Ag2ZnSiTe4 in I-42m by r2SCAN-L -> calculated band gap 0.37 eV